crystal & space group & system & method & remark & substitution energy [eV] \\
\hline
SnSiTe3 & #2 & Sb_{Te} (site 2 of 3), 1 in 18 & r2SCAN meta-GGA & doubtful & 1.17 \\
Hf4S4SeTe3 & P3m1 & Y substituting for Hf (next to 3 S and 3 Se), 1 in 12 & PET-MAD-S 1.6 (machine-learned potential) & doubtful: it includes the strain energy of another functional's geometry & -0.43 \\
Ba2LaNbO6 & #12 & Pb_{Nb}, 1 in 4 & DFT (PBEsol) & - & 8.50 \\
Mg2TiRh4In & #123 & Si_{In}, 1 in 4 & DFT (PBEsol) & - & -1.08 \\
Zr2Sn3S10 & P-3m1 & Al substituting for Sn (site 2 of 2), 1 in 9 & HSE06+D3(BJ) & doubtful: it includes the strain energy of another functional's geometry & -0.07 \\
Sr2CaPt6PdB2 & #12 & Al_{Pt}, 1 in 18 & r2SCAN meta-GGA & doubtful & 0.78 \\
La3Pt4Zn4 & C2/m & Cd substituting for Zn, 1 in 12 & r2SCAN meta-GGA & - & 0.34 \\
V4Rh4Co & #139 & Cu_{Rh}, 1 in 12 & HSE06 hybrid DFT & - & 1.25 \\
orthorhombic InS & - & Re_{In}, 1 in 16 & DFT (PBEsol) & - & 2.34 \\
Hf2TaIr & #123 & Ni_{Ir}, 1 in 8 & r2SCAN meta-GGA & - & 1.17 \\
Ba2ZnSi3 & Fmmm & Cu substituting for Zn, 1 in 4 & HSE06 hybrid DFT & doubtful: it includes the strain energy of another functional's geometry & -0.17 \\
full-Heusler Co2MnGa & - & Mg_{Co}, 1 in 16 & r2SCAN meta-GGA & - & 0.78 \\
Cu4InSb & #216 & Ge_{Sb}, 1 in 4 & BLYP & doubtful: it includes the strain energy of another functional's geometry & -0.20 \\
NbCo4Ni & #216 & Hf_{Nb}, 1 in 4 & DFT (PBEsol) & - & -0.56 \\
TiRuIrSn & #119 & Al_{Sn}, 1 in 8 & r2SCAN+SOC & doubtful: it includes the strain energy of another functional's geometry & -1.48 \\
In3O4 & #141 & Si_{In} (4-fold site), 1 in 12 & r2SCAN meta-GGA & - & -0.71 \\
1T-SiTe2 & - & Mn_{Si}, 1 in 9 & r2SCAN meta-GGA & doubtful: it includes the strain energy of another functional's geometry & -1.43 \\
TaSn3S4Se4 & #6 & Cl_{Se} (site 1 of 3), 1 in 8 & mBEEF & doubtful: it includes the strain energy of another functional's geometry & -0.99 \\
In4P3As & #25 & S_{As}, 1 in 4 & MACE-MPA-0 (machine-learned potential) & - & -0.30 \\
Mo2CoNiSi2 & #160 & Sn_{Si} (4-fold site), 1 in 8 & PET-OMat-S (machine-learned potential) & - & 1.08 \\
PtS & #84 & Cu_{Pt} (site 2 of 3), 1 in 16 & DFT (PBEsol) & - & 0.68 \\
AgCN4H4 & #2 & Cd_{Ag}, 1 in 4 & rVV10 & doubtful: the cell isn't fully relaxed & 0.30 \\
Nb4MoCN4 & #156 & vanadium on the Nb site (site 2 of 4), 1 in 16 & DFT (PBEsol) & - & 0.31 \\
TiCoPtGa & #160 & Al_{Ga}, 1 in 8 & r2SCAN meta-GGA & - & -0.64 \\